{"compound": "Br diffusion within the Σ5 symmetric tilt grain boundary with (310) boundary plane and [001] tilt axis in fcc Rh", "method": "RPBE", "remark": "the same calculation in r2SCAN missed its lab check", "segregation energy relative to the most stable site in bulk Rh (negative = favourable) [eV]": -1.38}
{"compound": "near-interfacial V_O defect with one H atom added, a-ZrO2 on a-Al2O3", "system": "in the amorphous Al2O3, 0.1 Å away from interface 1", "method": "DFT-HSE06", "remark": "one site in one model; not checked against measurements", "H binding energy at fixed charge state q = +1 (free-atom reference, positive = bound) [eV]": 3.56, "H binding energy at fixed charge state q = 0 (free-atom reference, positive = bound) [eV]": 2.48}
{"compound": "baddeleyite-type HfO2", "system": "La_Hf-C_O associate, 3-fold Hf-coordinated O site, mean distance 2.08 Å, total magnetic moment 1 μB for q = +2 and 2 μB for q = +1, metastable configuration for q = +2", "method": "DD-r2SCAN", "remark": "it has rearranged away from the named sites; one charge is never the lowest (negative U); the host also self-traps holes; such values missed their lab check", "photon energy of vertical emission on hole capture at charge +1, if radiative [eV]": 1.28, "vertical absorption energy for exciting a valence band electron to the defect at charge +2 [eV]": 4.24}
{"compound": "InAlP2", "space_group": "P-4m2, no. 115", "system": "Pt_In defect", "method": "DFT-r2SCAN", "QTAIM charge of the Pt atom with the defect in the +2 charge state [e]": -0.22, "QTAIM charge of the Pt atom with the defect in the +1 charge state [e]": -0.24, "QTAIM charge of the Pt atom with the defect in the 0 charge state [e]": -0.25, "QTAIM charge of the Pt atom with the defect in the -2 charge state [e]": -0.38}
{"compound": "amorphous HfO2 on amorphous In3GaZn2O8", "system": "O atom (bonded to 1 H at 0.97 Å and 2 Hf at 2.18 to 2.25 Å; bonded to the added H; 1.1 Å into the amorphous HfO2 from the interface) at an O vacancy with added 2 H (charge +4; 0.3 Å into the amorphous In3GaZn2O8 from the interface) in a stack", "method": "PBEsol ΔSCF on HSE06 geometries", "remark": "atoms' shifts narrowly missed their lab check; one small model of the interface; includes a wider rearrangement of the stack; the passivant doesn't stay bonded at the defect", "O 1s core-level shift relative to the same atom in the defect-free structure [eV]": 2.42, "initial-state term of ΔE_B(O 1s) relative to the same atom in the defect-free model [eV]": 1.77, "final-state relaxation contribution to the O 1s BE shift vs. the same atom with no defect [eV]": 0.65}
{"compound": "clean (0001) surface of β-Si3N4", "system": "N atom (in C10H29N5Ta; bonded to 2 C and Ta, and to Si of the surface; N-C 1.50 to 1.51 Å, N-Ta 2.25 Å, N-surface Si 1.84 Å) of reacted Ta(NMe2)5 (split into C8H23N4Ta (on N and Si), H (on N) and C2H6N (on Si)), surface concentration Γ = 0.67 nm⁻²", "method": "PBEsol ΔSCF on r2SCAN+rVV10 geometries", "remark": "its lab check passed, but had no case like this; the surface is metastable, as it has a lower form; other products may be lower", "E_B(N 1s) (adsorbate-free surface E_vac = 0, calibrated to one experimental line) [eV]": 405.26, "N 1s CLS relative to the substrate component [eV]": 2.45}
{"compound": "clean Ru(0001)", "system": "band of the Al-C stretch of CH3 bonded to Al (one mode per cell) at the reacting site before the step AlMe2* → AlMe* + Me* (earlier: AlMe3 monomer dissociates at its bond to Me), A_cell = 1.0 nm²", "method": "rev-vdW-DF2", "remark": "not checked against measurements; one Me had left the Al atom beforehand, which the equation doesn't show; other bonds also changed, which the equation doesn't show", "infrared band strength per cell for out-of-plane polarisation [km/mol]": 28}
{"compound": "Al7BN8", "space_group": "Cm, no. 8", "system": "Ni_Al defect, ordered-alloy cell, site 4b, N coordination number 4, mean interatomic distance to these N atoms 1.90 Å", "method": "DD-RSH-CAM", "remark": "this method missed its lab check", "minimum stable charge state [e]": -2}